First-principles data

The (11-20) surface of Mg2SSe (R3m) (10.3 Å film) was studied in HSE06, where its calculated band-gap energy equals 3.77 eV.
Within LDA, the (001) facet of cotunnite strontium fluoride (14.8 Å thin film) is found to have an E_vac − E_VBM of 7.09 eV. When SrF2 (Fm-3m) is measured, the ionisation energy is 10.96 eV (printed as work function, Fermi energy plus half the gap).
Within PBE, C1 Si4 (No. 12) (remark: doubtful) is found to have a D(E) averaged from about 0.2 eV below to about 0.2 eV above E_F of 0.288 states/eV per atom.
A sheet of 2H-tungsten telluride (3-layer) was studied in HSEsol, where its calculated band-gap energy equals 1.34 eV. Experimentally, WTe2 (1T', 6-layer polytype) has a band gap of 0.06 eV (quantum spin Hall monolayer on bilayer graphene/6H-SiC, scanning tunneling spectroscopy).
Within PBE+D3(BJ), bromine-site tellurium (Te_{Br}) in ordered AuBr₀.₅I₀.₅ (No. 38) (site fraction 1/8) is found to have a D(E) averaged from about 0.4 eV below to about 0.4 eV above E_F of 0.256 states/eV per atom.
Within PBE, nitrogen-site carbon (C_{N}) (next to 1 Al and 3 Ga) in Al2 Ga1 N3 (No. 186) (4.17% C doping) is found to have a unit cell dimension a of 3.159 Å, a unit-cell edge length c of 15.40 Å, an average distance from the dopant site to its 4 nearest neighbors of 1.968 Å and a volume change per atom of 0.549 %.
Within AM05, cadmium-site gold (Au_{Cd}) in ordered Cd₀.₅Hg₀.₅S₀.₅Se₀.₅ (No. 160) (site fraction 1/7) (remark: doubtful: it includes the strain energy of another functional's geometry) is found to have a substitution energy of 2.32 eV.
Pd5Pt3 (I4/mmm) was studied in WC, where its D(E) averaged from about 0.4 eV below to about 0.4 eV above E_F equals 1.559 states/eV per atom.
Within PBEsol, TiTaRu2 (P4/mmm) is found to have a D(E) averaged from about 0.4 eV below to about 0.4 eV above E_F of 0.916 states/eV per atom.
Ga4Al2P3As3 (Cm) was studied in MACE-MPA-0 (machine-learned potential), where its ΔE_f equals -0.44 eV/atom.
The (110) facet of Cs2 Pd1 Pt2 Se4 (No. 69) (5.7 Å thin film) was studied in r2SCAN (remark: doubtful: the cells may differ in a second way, such as a distortion that only some of them made, so their differences needn't come from the stated change), where its vertical distance between the film's topmost and bottommost nuclei equals 5.920 Å.
Br6 Mg1 Pb2 (No. 162) was studied in PBE, where its electron effective mass equals 0.36 m₀.
Within PBE, zinc silicon nitride (ZnSiN₂) (No. 156) is found to have an electron effective mass of 0.22 m₀.
Within MACE-MPA-0 (machine-learned potential), neutral platinum on the selenium site (Pt_{Se}) (next to 1 Pd and 2 Pt) in Pd1 Pt1 Se2 Te2 (No. 6) (pure-element reservoirs, 24-atom supercell) is found to have a formation energy of 0.53 eV.
Within PBE, the (110) surface of PtPdAuIn (Pmm2) (4.8 Å film) is found to have a D(E) averaged from about 0.2 eV below to about 0.2 eV above E_F of 0.367 states/eV per atom.
Within PBE, gallium-site cadmium (Cd_{Ga}) in Ga1 In1 O3 (No. 148) (site fraction 1/8) is found to have a substitution energy of 3.81 eV.